Simulation summary

Calculations on the recoil ejection of AlF from the surface of rearranged amorphous Al2O3 with F (COM kick to AlF along the outward normal, 3 Al-O bonds to slab, group's Al at depth 1.40 Å from topmost atom, A_cell = 1.11 nm², T = 0 K) with r²SCAN (remark: not checked against measurements; a learned potential made the glass) yield a neutral AlF removal energy at frozen geometry of 10.83 eV.
Calculations on the recoil ejection of Al from the surface of clean Al(111) surface after addition of 29.0 H/nm² (kick along the outward normal to the Al atom, which has 6 Al-H and 1 Al-Al bonds to the surface and lies 1.93 Å below the highest atom, 0.83 nm² cell at 0 K) with r²SCAN+rVV10 on r²SCAN geometries (remark: the same calculation in r2SCAN missed its lab check on differences between elements' cohesive energies) yield a neutral Al removal energy at frozen geometry of 7.66 eV.
With RPBE on r²SCAN geometries, we obtain for the recoil ejection of SiCl from the surface of Si(100)-(2×1), with one Cl on each dimer atom (kick 25° from the outward normal at a random open azimuth to the group SiCl as a whole, which has 3 Si-Si bonds to the surface and whose Si lies 1.94 Å below the highest atom, 1.18 nm² cell at 0 K) (remark: the same calculation in r2SCAN missed its lab check on differences between elements' cohesive energies) a neutral SiCl removal energy at frozen geometry of 5.38 eV.
Calculations on the recoil ejection of SO3 from the surface of monolayer of MoS2, then modified (added O: 5.7 per nm²) (kick along the outward normal to the group SO3 as a whole with ligands that it shared with its neighbours, which has 1 S-Mo, 1 S-O and 1 O-Mo bonds to the surface and whose S lies 1.18 Å below the highest atom, 1.40 nm² cell at 0 K) with r²SCAN+rVV10 on r²SCAN geometries (remark: not checked against measurements) yield a neutral SO3 removal energy at frozen geometry of 5.84 eV.
With HSE06 on r²SCAN geometries, we obtain for the recoil ejection of Br from the surface of Br-modified Ge(100) (6.3 Br atoms/nm² added to the clean p(2×2) buckled-dimer surface) (outermost Br atom with 1 Br-Ge bond to the surface, recoil along the outward surface normal, 1.28 nm² cell, 0 K) (remark: the same calculation in r2SCAN missed its lab check on differences between elements' cohesive energies) a neutral Br removal energy at frozen geometry of 3.06 eV.
Calculations on the recoil ejection of Hf from the surface of initially bare monoclinic HfO2(-111), then modified (O replaced by 2 F: 3.1 per nm²) (kick along the outward normal to the Hf atom, which has 4 Hf-O and 3 Hf-F bonds to the surface and lies 1.78 Å below the highest atom, 1.31 nm² cell at 0 K) with r²SCAN+rVV10 on r²SCAN geometries (remark: not checked against measurements) yield a neutral Hf removal energy at frozen geometry of 26.44 eV.
Calculations on the recoil ejection of Br from the surface of initially bare Mo(110), then modified (added Br: 3.6 per nm²) (kick along the outward normal to the Br atom, which has 3 Br-Mo bonds to the surface and is outermost, 0.84 nm² cell at 0 K) with PBEsol on r²SCAN geometries (remark: the same calculation in r2SCAN missed its lab check on differences between elements' cohesive energies) yield a neutral Br removal energy at frozen geometry of 4.42 eV.
With r²SCAN+rVV10 on r²SCAN geometries, we obtain for the recoil ejection of Cu from the surface of clean Cu(110) surface after addition of 8.4 Cl/nm² (Cu given momentum along the outward surface normal, 7 Cu-Cu and 2 Cu-Cl bonds to the rest of the surface, Δz = 1.82 Å below the highest atom, 0.72 nm² cell, 0 K) (remark: the same calculation in r2SCAN missed its lab check on differences between elements' cohesive energies) a neutral Cu removal energy at frozen geometry of 4.78 eV.
Calculations on the recoil ejection of Ge from the surface of clean Si0.5Ge0.5(100)-p(2×2) surface with buckled dimers (Ge atom 0.05 Å below the topmost atom, with 3 Ge-Si bonds to the surface, recoil along the outward surface normal, 1.22 nm² cell, 0 K) with HSE06 on r²SCAN geometries (remark: not checked against measurements) yield a neutral Ge removal energy at frozen geometry of 5.92 eV.